r²SCAN gives Zn4Ni3Rh [P4/mmm, tetragonal] a compression modulus of 177 GPa.
PBEsol predicts that GaIrV [I4mm, tetragonal] has a compression modulus of 218 GPa.
HSE06 predicts that PtSiGe [Pmn21, orthorhombic] has a compression modulus of 148 GPa.
r²SCAN gives Mg4S2SeTe [Cm] a compression modulus of 61 GPa.